Relaxed structures from a DFT study of N on O's site next to Zr on Sc's site in Sc2O3 (Ia-3)

They can include metastable forms and reference structures, such as a clean host or a free molecule. Learned potentials proposed many of the starting structures, and made any amorphous part.

A periodic cell (NO95Sc63Zr, charge -2), relaxed in DD-r2SCAN (23.5% exact exchange):
160
Lattice="0 9.7988 9.7988 -9.7988 -9.7988 0 0 -9.7988 9.7988" pbc="T T T"
O -1.517 -1.16 1.06
O -3.835 -3.382 1.167
O -6.058 -5.978 1.517
Sc -2.453 -2.449 2.449
Sc -7.352 -7.35 2.454
Sc -4.547 -4.911 2.457
Sc -0.356 0.003 2.451
O -8.645 -8.734 3.381
O -6.06 -3.832 3.392
O -3.741 -1.068 3.379
O -5.981 -8.286 3.747
O -3.842 -6.396 3.747
O -1.064 -1.517 3.708
O -8.287 -6.053 3.826
O -3.382 -3.727 3.836
O -1.517 1.169 3.828
Sc -9.789 -7.347 4.558
Sc -4.894 -2.443 4.56
Sc -7.382 -9.448 4.934
Sc -2.446 -5.239 4.902
Sc -7.346 -4.548 4.894
Sc -2.458 -0.342 4.896
Sc -4.901 -7.343 5.244
Sc -0.004 -2.45 5.239
O -3.407 1.186 5.948
O -8.291 -10.978 5.983
O -3.391 -8.634 5.971
O -8.719 -8.251 6.044
O -6.404 -6.056 5.963
O -1.496 -3.729 5.973
O -1.069 3.426 6.04
O -1.071 -6.42 6.065
O -5.963 -3.379 6.066
O -3.835 -1.484 6.071
O -1.164 -1.05 6.321
O -8.623 -13.649 6.399
O -6.06 -8.736 6.419
O -3.731 -5.965 6.422
O -8.632 -3.825 6.408
Sc -7.32 -12.253 7.334
Sc -7.372 -7.37 7.338
Sc -2.45 -7.349 7.349
Sc -0.349 -4.902 7.343
Sc -7.351 -2.447 7.348
Sc -4.571 0 7.34
Sc -2.468 2.514 7.321
Sc -0.347 4.913 7.347
Sc -4.545 -9.796 7.353
Sc -5.234 -4.891 7.354
Sc -9.532 -9.923 7.507
Sc -2.349 -2.348 7.454
O -1.134 1.24 8.132
O -8.631 -15.77 8.287
O -6.022 -10.87 8.284
O -1.163 -8.739 8.288
O -8.615 -5.937 8.268
O -3.731 -3.829 8.311
O -6.097 -1.056 8.279
O -3.832 -8.287 8.642
O -5.955 -6.408 8.639
O -1.051 -3.474 8.639
O -8.742 -1.512 8.637
O -3.787 1.504 8.626
O -1.063 6.435 8.635
O -6.383 -13.553 8.731
O -8.581 -11.417 8.655
O -3.374 -10.962 8.741
O -8.272 -8.656 8.735
O -1.519 -6.09 8.74
O -6.42 -3.732 8.725
O -1.522 3.795 8.71
O -3.498 -1.165 8.753
Sc -4.896 -12.251 9.449
Sc -9.786 -7.329 9.444
Sc 0 -7.348 9.448
Sc -4.913 -2.464 9.46
Zr -2.215 0.292 9.677
Sc -7.35 -15.04 9.811
Sc -7.349 -10.166 9.801
Sc -2.45 -9.446 9.8
Sc -7.342 -5.245 9.791
Sc -2.45 -4.561 9.805
Sc -7.354 -0.351 9.803
Sc -2.45 5.254 9.8
Sc -0.131 -2.282 10.056
Sc -4.903 -7.352 10.15
Sc -4.876 2.424 10.159
Sc -0.002 7.354 10.151
O -8.252 -13.556 10.881
O -6.408 -8.638 10.87
O -3.391 -6.074 10.865
O -8.284 -3.722 10.856
O -6.429 1.159 10.865
N -1.036 1.488 10.919
O -3.396 3.744 10.856
O -8.737 -16.219 10.958
O -5.963 -11.314 10.965
O -1.067 -8.286 10.959
O -8.698 -6.373 10.953
O -3.856 -3.405 10.983
O -5.981 -1.516 10.967
O -1.636 -1.179 11.028
O -8.654 -10.86 11.311
O -3.736 -8.74 11.315
O -6.058 -5.971 11.315
O -1.181 -3.826 11.313
O -8.645 -1.061 11.312
O -3.776 1.064 11.341
O -1.162 5.968 11.309
Sc -9.45 -14.667 12.217
Sc -7.379 -12.259 12.224
Sc -7.363 -7.356 12.237
Sc -2.446 -7.346 12.249
Sc -9.45 -4.903 12.243
Sc -2.421 2.406 12.196
Sc -5.257 -9.804 12.251
Sc -4.562 -4.906 12.25
Sc -2.456 -2.485 12.304
Sc -7.356 -2.443 12.253
Sc -5.251 0.004 12.256
Sc -0.359 0.024 12.258
O -8.625 -8.728 13.209
O -1.169 -5.957 13.169
O -6.076 -3.835 13.177
O -3.761 -1.075 13.22
O -1.158 3.847 13.196
O -8.738 -13.179 13.54
O -5.967 -8.282 13.532
O -3.835 -6.422 13.527
O -8.739 -3.392 13.526
O -6.413 -10.958 13.638
O -8.283 -6.064 13.627
O -1.089 -1.535 13.591
O -6.436 -1.169 13.646
O -3.425 -3.754 13.665
O -1.514 1.164 13.67
Sc -0.01 2.452 14.347
Sc -4.916 -2.446 14.354
Sc -7.353 -9.446 14.697
Sc -2.446 -5.242 14.684
Sc -7.354 -4.555 14.694
Sc -2.455 -0.354 14.705
Sc -4.909 -7.344 15.037
Sc -0.003 -2.443 15.056
O -8.288 -10.954 15.767
O -6.425 -6.068 15.764
O -1.517 -3.725 15.763
O -8.739 -8.28 15.869
O -5.947 -3.413 15.851
O -3.841 -1.516 15.875
O -6.072 -8.729 16.209
O -3.753 -5.932 16.178
O -1.166 -1.06 16.234
Sc -9.45 -9.795 17.151
Sc -7.351 -7.347 17.155
Sc -5.252 -4.904 17.152
Sc -2.45 -2.446 17.152
O -3.731 -3.834 18.083
O -5.951 -6.435 18.431
O -8.29 -8.638 18.534

A periodic cell (NO95Sc63Zr, charge +1, net moment 1 μB), relaxed in r2SCAN:
160
Lattice="0 9.8338 9.8338 -9.8338 -9.8338 0 0 -9.8338 9.8338" pbc="T T T"
O -1.519 -1.17 1.067
O -3.851 -3.399 1.171
O -6.085 -5.981 1.518
Sc -7.374 -7.374 2.459
Sc -4.565 -4.911 2.458
Sc -2.458 -2.456 2.459
Sc -0.352 0 2.457
O -8.662 -8.765 3.393
O -6.083 -3.853 3.402
O -3.749 -1.066 3.401
O -5.979 -8.317 3.746
O -1.066 -1.518 3.749
O -3.863 -6.427 3.761
O -8.316 -6.08 3.847
O -1.52 1.171 3.847
O -3.398 -3.746 3.853
Sc -4.911 -2.458 4.57
Sc 0 2.457 4.558
Sc -7.377 -9.482 4.911
Sc -2.466 -5.261 4.927
Sc -7.375 -4.565 4.919
Sc -2.456 -0.349 4.913
Sc -4.922 -7.376 5.275
Sc 0.001 -2.457 5.267
O -8.314 -11.003 5.986
O -3.4 -8.667 5.989
O -6.43 -6.082 5.978
O -1.52 -3.745 5.988
O -3.401 1.171 5.981
O -8.769 -8.314 6.079
O -1.065 -6.428 6.095
O -5.985 -3.396 6.088
O -3.849 -1.518 6.09
O -1.071 3.394 6.079
O -8.666 -13.683 6.437
O -6.085 -8.768 6.432
O -3.746 -5.984 6.442
O -8.667 -3.846 6.434
O -1.169 -1.064 6.44
Sc -7.375 -12.297 7.375
Sc -9.473 -9.838 7.367
Sc -4.57 -9.833 7.385
Sc -7.364 -7.374 7.359
Sc -2.461 -7.374 7.385
Sc -5.267 -4.916 7.374
Sc -0.349 -4.915 7.381
Sc -7.374 -2.457 7.378
Sc -2.456 -2.464 7.364
Sc -4.571 0 7.363
Sc -2.465 2.468 7.365
Sc -0.36 4.92 7.37
O -8.664 -15.818 8.316
O -6.087 -10.9 8.317
O -1.17 -8.766 8.313
O -8.65 -5.966 8.294
O -3.748 -3.844 8.316
O -6.084 -1.069 8.313
O -1.173 1.063 8.335
O -8.763 -11.351 8.677
O -8.292 -8.668 8.735
O -3.851 -8.315 8.666
O -5.981 -6.433 8.662
O -1.067 -3.395 8.668
O -8.767 -1.519 8.664
O -3.858 1.515 8.657
O -1.523 3.756 8.743
O -1.069 6.437 8.666
O -6.437 -13.582 8.767
O -3.401 -11.004 8.769
O -1.519 -6.083 8.771
O -6.438 -3.747 8.769
O -3.396 -1.166 8.773
Sc -9.806 -7.362 9.414
Sc -4.914 -12.297 9.484
Sc 0 -7.377 9.485
Sc -4.931 -2.463 9.48
Sc -7.374 -15.106 9.833
Sc -7.36 -10.18 9.817
Sc -2.458 -9.484 9.836
Sc -7.378 -5.265 9.823
Sc -2.464 -4.568 9.83
Sc -7.376 -0.352 9.836
Sc -2.502 0.337 9.783
Sc -2.455 5.264 9.835
Sc -9.823 -12.319 10.17
Sc -4.916 -7.376 10.181
Sc -4.92 2.464 10.186
Sc -0.001 7.375 10.186
O -8.317 -13.58 10.896
O -6.442 -8.664 10.902
O -3.406 -6.083 10.899
O -8.319 -3.757 10.901
O -1.5 -1.131 10.911
O -6.424 1.169 10.9
O -3.4 3.746 10.913
O -8.767 -16.266 11.004
O -5.986 -11.351 11.002
O -1.069 -8.314 11.002
O -8.783 -6.451 10.998
O -3.856 -3.396 11.003
O -5.984 -1.521 11.002
N -0.951 1.539 11.056
O -3.723 1.06 11.347
O -8.654 -10.913 11.378
O -3.751 -8.766 11.351
O -6.095 -5.983 11.352
O -1.175 -3.832 11.351
O -8.664 -1.07 11.352
O -1.172 5.981 11.355
Sc -9.484 -14.752 12.295
Sc -7.344 -12.318 12.297
Sc -5.268 -9.834 12.293
Sc -7.358 -7.359 12.284
Sc -2.459 -7.378 12.289
Sc -9.492 -4.92 12.289
Sc -4.572 -4.924 12.294
Sc -7.381 -2.463 12.29
Sc -2.498 -2.485 12.292
Sc -5.27 -0.004 12.293
Zr -0.321 -0.031 12.347
Sc -2.499 2.475 12.32
O -8.654 -8.777 13.238
O -1.172 -5.979 13.225
O -6.088 -3.853 13.234
O -3.746 -1.067 13.237
O -1.177 3.841 13.244
O -8.767 -13.221 13.581
O -5.989 -8.314 13.583
O -3.854 -6.434 13.58
O -8.771 -3.405 13.581
O -1.081 -1.534 13.586
O -6.436 -11.005 13.686
O -8.317 -6.092 13.682
O -3.401 -3.747 13.679
O -6.437 -1.171 13.68
O -1.493 1.152 13.733
Sc -9.828 -7.343 14.433
Sc -4.931 -2.46 14.401
Sc -2.458 -5.273 14.748
Sc -7.346 -9.486 14.778
Sc -7.378 -4.565 14.752
Sc -2.489 -0.364 14.794
Sc -9.825 -12.313 15.127
Sc -4.916 -7.369 15.101
O -8.317 -11.002 15.817
O -6.438 -6.086 15.819
O -1.523 -3.751 15.818
O -8.757 -8.315 15.919
O -5.988 -3.398 15.92
O -3.859 -1.523 15.928
O -6.083 -8.767 16.273
O -3.75 -5.983 16.267
O -1.171 -1.076 16.27
Sc -9.483 -9.833 17.214
Sc -7.376 -7.371 17.216
Sc -5.271 -4.916 17.21
Sc -2.462 -2.465 17.221
O -3.749 -3.854 18.152
O -5.981 -6.436 18.501
O -8.315 -8.665 18.603

A periodic cell (NO95Sc63Zr), relaxed in r2SCAN:
160
Lattice="0 9.8338 9.8338 -9.8338 -9.8338 0 0 -9.8338 9.8338" pbc="T T T"
O -1.52 -1.168 1.067
O -3.851 -3.393 1.17
O -6.09 -5.983 1.522
Sc -7.377 -7.376 2.46
Sc -4.563 -4.921 2.461
Sc -2.459 -2.458 2.458
Sc -0.353 0 2.459
O -8.667 -8.766 3.397
O -6.087 -3.849 3.399
O -3.749 -1.065 3.398
O -5.988 -8.315 3.75
O -1.067 -1.52 3.747
O -3.861 -6.423 3.758
O -1.52 1.168 3.85
O -8.317 -6.082 3.852
O -3.398 -3.743 3.852
Sc -4.913 -2.457 4.566
Sc -0.001 2.458 4.564
Sc -7.376 -9.48 4.918
Sc -2.465 -5.268 4.917
Sc -7.376 -4.562 4.92
Sc -2.458 -0.352 4.918
Sc -4.919 -7.37 5.268
Sc -0.003 -2.46 5.269
O -8.315 -11.005 5.984
O -3.403 -8.668 5.987
O -6.436 -6.081 5.982
O -1.52 -3.75 5.987
O -3.399 1.169 5.983
O -8.766 -8.313 6.081
O -1.067 -6.437 6.093
O -5.984 -3.394 6.084
O -3.849 -1.519 6.085
O -1.066 3.402 6.082
O -8.667 -13.686 6.437
O -6.088 -8.766 6.437
O -3.748 -5.988 6.444
O -8.667 -3.842 6.432
O -1.168 -1.072 6.434
Sc -7.379 -12.294 7.374
Sc -9.481 -9.829 7.371
Sc -4.57 -9.831 7.378
Sc -7.38 -7.37 7.375
Sc -2.463 -7.377 7.378
Sc -5.27 -4.916 7.376
Sc -0.354 -4.918 7.375
Sc -7.373 -2.455 7.377
Sc -2.461 -2.456 7.376
Sc -4.554 0.001 7.384
Sc -2.455 2.462 7.377
Sc -0.352 4.913 7.379
O -8.666 -15.818 8.316
O -6.088 -10.902 8.314
O -1.17 -8.769 8.314
O -8.654 -5.969 8.305
O -3.747 -3.853 8.316
O -6.086 -1.063 8.314
O -1.169 1.074 8.279
O -8.768 -11.356 8.67
O -3.851 -8.317 8.666
O -5.98 -6.434 8.665
O -1.067 -3.405 8.665
O -8.768 -1.517 8.662
O -3.848 1.525 8.667
O -1.068 6.441 8.665
O -6.438 -13.583 8.768
O -3.401 -11.003 8.768
O -8.303 -8.669 8.754
O -1.521 -6.089 8.768
O -6.433 -3.741 8.762
O -3.398 -1.176 8.764
O -1.523 3.759 8.757
Sc -4.916 -12.295 9.483
Sc -0.001 -7.377 9.482
Sc -4.915 -2.454 9.478
Sc -0.01 2.446 9.491
Sc -7.374 -15.108 9.834
Sc -7.368 -10.181 9.818
Sc -2.459 -9.483 9.835
Sc -7.377 -5.264 9.827
Sc -2.464 -4.573 9.831
Sc -7.376 -0.352 9.834
Sc -2.445 0.375 9.839
Sc -2.458 5.268 9.834
Sc -9.832 -12.323 10.172
Sc -4.915 -7.375 10.184
Sc -4.917 2.457 10.192
Sc 0 7.377 10.186
O -8.313 -13.583 10.902
O -6.438 -8.664 10.901
O -3.397 -6.09 10.901
O -8.314 -3.738 10.897
O -1.52 -1.21 10.899
O -6.448 1.17 10.902
O -3.408 3.757 10.901
O -8.769 -16.269 11.003
O -5.987 -11.351 11.001
O -1.068 -8.315 11.002
O -8.737 -6.41 10.999
O -3.855 -3.405 11.004
O -5.985 -1.519 11.001
N -1.04 1.492 11.028
O -8.66 -10.902 11.356
O -3.749 -8.768 11.352
O -6.077 -5.984 11.353
O -1.172 -3.865 11.352
O -8.666 -1.064 11.353
O -3.771 1.072 11.358
O -1.169 5.984 11.352
Sc -9.482 -14.756 12.295
Sc -7.358 -12.307 12.295
Sc -5.27 -9.832 12.292
Sc -7.361 -7.355 12.283
Sc -2.458 -7.378 12.293
Sc -9.481 -4.918 12.287
Sc -4.565 -4.924 12.295
Sc -7.378 -2.458 12.29
Sc -2.478 -2.485 12.294
Sc -5.274 0.003 12.291
Zr -0.358 0.042 12.264
Sc -2.444 2.461 12.268
O -8.649 -8.77 13.236
O -1.17 -5.986 13.231
O -6.087 -3.852 13.231
O -3.751 -1.072 13.232
O -1.166 3.862 13.251
O -8.77 -13.223 13.579
O -5.982 -8.314 13.584
O -3.849 -6.439 13.582
O -8.766 -3.4 13.582
O -1.089 -1.521 13.581
O -6.437 -11.002 13.683
O -8.31 -6.088 13.687
O -3.402 -3.753 13.687
O -6.439 -1.171 13.686
O -1.504 1.162 13.731
Sc -9.829 -7.347 14.419
Sc -4.926 -2.46 14.397
Sc -7.355 -9.481 14.768
Sc -2.457 -5.273 14.754
Sc -7.376 -4.562 14.752
Sc -2.48 -0.364 14.773
Sc -4.913 -7.374 15.106
Sc 0.001 -2.464 15.112
O -8.317 -10.998 15.815
O -6.438 -6.085 15.82
O -1.521 -3.747 15.817
O -8.759 -8.312 15.918
O -5.987 -3.398 15.92
O -3.858 -1.522 15.924
O -6.081 -8.766 16.275
O -3.751 -5.98 16.267
O -1.172 -1.071 16.271
Sc -9.482 -9.832 17.209
Sc -7.373 -7.373 17.214
Sc -5.271 -4.918 17.21
Sc -2.46 -2.463 17.215
O -3.751 -3.85 18.149
O -5.986 -6.435 18.5
O -8.317 -8.665 18.599

A periodic cell (NO95Sc63Zr, charge -2), relaxed in r2SCAN:
160
Lattice="0 9.8338 9.8338 -9.8338 -9.8338 0 0 -9.8338 9.8338" pbc="T T T"
O -1.523 -1.166 1.062
O -3.851 -3.394 1.172
O -6.081 -5.996 1.523
Sc -7.378 -7.376 2.463
Sc -4.562 -4.928 2.467
Sc -2.462 -2.457 2.458
Sc -0.359 0.003 2.46
O -8.674 -8.768 3.393
O -6.083 -3.849 3.404
O -3.753 -1.069 3.389
O -1.066 -1.523 3.72
O -5.998 -8.315 3.758
O -3.859 -6.418 3.758
O -8.315 -6.077 3.842
O -1.522 1.174 3.845
O -3.393 -3.738 3.853
Sc -9.824 -7.374 4.572
Sc -4.911 -2.451 4.576
Sc -7.406 -9.479 4.95
Sc -2.454 -5.259 4.92
Sc -7.371 -4.563 4.912
Sc -2.467 -0.345 4.914
Sc -4.917 -7.368 5.264
Sc -0.005 -2.46 5.259
O -8.319 -11.017 6.001
O -3.403 -8.663 5.99
O -6.427 -6.08 5.981
O -1.499 -3.742 5.99
O -3.418 1.193 5.967
O -8.753 -8.28 6.068
O -1.072 -6.445 6.088
O -5.982 -3.39 6.09
O -3.853 -1.487 6.093
O -1.071 3.436 6.065
O -1.168 -1.051 6.346
O -8.651 -13.699 6.423
O -6.084 -8.77 6.442
O -3.742 -5.984 6.446
O -8.662 -3.842 6.431
Sc -2.477 2.522 7.347
Sc -7.348 -12.296 7.361
Sc -4.561 -9.831 7.379
Sc -7.398 -7.395 7.363
Sc -2.459 -7.376 7.375
Sc -5.253 -4.909 7.382
Sc -0.352 -4.919 7.369
Sc -7.378 -2.456 7.374
Sc -4.588 -0.001 7.364
Sc -0.35 4.93 7.373
Sc -9.554 -9.956 7.523
Sc -2.355 -2.354 7.483
O -1.138 1.235 8.165
O -8.661 -15.823 8.316
O -6.047 -10.906 8.313
O -1.169 -8.773 8.316
O -8.645 -5.957 8.297
O -3.745 -3.848 8.343
O -6.121 -1.058 8.308
O -8.622 -11.455 8.686
O -3.848 -8.316 8.671
O -5.974 -6.432 8.668
O -1.052 -3.484 8.671
O -8.776 -1.519 8.666
O -3.805 1.511 8.657
O -1.528 3.804 8.745
O -1.065 6.457 8.665
O -6.408 -13.599 8.765
O -3.386 -11.003 8.774
O -8.3 -8.687 8.767
O -1.525 -6.113 8.773
O -6.445 -3.745 8.758
O -3.509 -1.17 8.787
Sc -4.914 -12.295 9.482
Sc -9.82 -7.356 9.476
Sc -0.001 -7.374 9.481
Sc -4.931 -2.474 9.492
Zr -2.237 0.306 9.717
Sc -7.377 -15.095 9.846
Sc -7.376 -10.204 9.838
Sc -2.459 -9.479 9.835
Sc -7.368 -5.266 9.826
Sc -2.461 -4.577 9.839
Sc -7.38 -0.354 9.837
Sc -2.459 5.274 9.835
Sc -0.127 -2.302 10.104
Sc -4.921 -7.378 10.188
Sc -4.897 2.436 10.196
Sc -0.002 7.38 10.189
O -8.282 -13.602 10.916
O -6.432 -8.667 10.907
O -3.403 -6.097 10.902
O -8.313 -3.734 10.893
O -6.452 1.165 10.902
O -3.408 3.755 10.893
O -8.77 -16.278 10.999
O -5.984 -11.355 11.005
O -1.069 -8.315 11
O -8.732 -6.398 10.994
O -3.871 -3.416 11.025
O -6 -1.521 11.008
N -1.039 1.497 10.961
O -1.642 -1.182 11.059
O -8.685 -10.899 11.353
O -3.748 -8.773 11.356
O -6.081 -5.99 11.356
O -1.184 -3.843 11.355
O -8.674 -1.062 11.353
O -3.784 1.062 11.377
O -1.168 5.986 11.351
Sc -2.429 2.416 12.24
Sc -9.481 -14.722 12.263
Sc -7.405 -12.304 12.268
Sc -5.277 -9.84 12.295
Sc -7.389 -7.381 12.282
Sc -2.454 -7.373 12.293
Sc -9.482 -4.92 12.288
Sc -4.576 -4.923 12.294
Sc -7.382 -2.452 12.297
Sc -2.463 -2.494 12.347
Sc -5.271 0.003 12.298
Sc -0.362 0.025 12.301
O -1.174 -5.976 13.216
O -6.099 -3.85 13.224
O -1.164 3.863 13.243
O -8.655 -8.761 13.254
O -3.771 -1.075 13.266
O -8.771 -13.226 13.586
O -5.986 -8.311 13.579
O -3.851 -6.445 13.574
O -8.772 -3.403 13.573
O -1.09 -1.542 13.637
O -6.437 -10.999 13.688
O -8.312 -6.087 13.678
O -3.436 -3.765 13.716
O -6.459 -1.174 13.696
O -1.521 1.169 13.719
Sc -4.933 -2.454 14.404
Sc -0.01 2.462 14.397
Sc -7.379 -9.479 14.749
Sc -2.455 -5.263 14.737
Sc -7.38 -4.569 14.747
Sc -2.464 -0.357 14.757
Sc -4.926 -7.37 15.093
Sc -0.003 -2.452 15.112
O -8.318 -10.995 15.82
O -6.448 -6.091 15.819
O -1.523 -3.738 15.818
O -8.773 -8.309 15.927
O -5.966 -3.424 15.91
O -3.856 -1.522 15.933
O -3.764 -5.951 16.237
O -6.096 -8.762 16.267
O -1.172 -1.062 16.292
Sc -9.482 -9.83 17.212
Sc -7.378 -7.372 17.216
Sc -5.273 -4.921 17.213
Sc -2.459 -2.455 17.213
O -3.743 -3.85 18.147
O -5.97 -6.458 18.495
O -8.318 -8.667 18.603
